Calculations on a C atom (in a molecule with no bond to the surface; bonded to 2 H, C and P) of intact adsorbed BuPO3H2 on α-cristobalite SiO$_2$(101) slab with single (Q3) silanols at a coverage of 4.9 nm⁻² (coverage 0.61 per nm²) with HSE06 ΔSCF on r2SCAN+rVV10 geometries (remark: its lab check passed, but had no case like this) yield a core-level C 1s binding energy (from the vacuum level of the adsorbate-free surface, calibrated to one measured line) of 290.82 eV.